Simulation summary

r²SCAN gives Na7LiO4 [R3m] a net moment of 0.0 μB per atom.

r²SCAN gives magnesium niobium oxide (MgNb₂O₄) [Pm] an energy of formation of -2.7 eV per atom.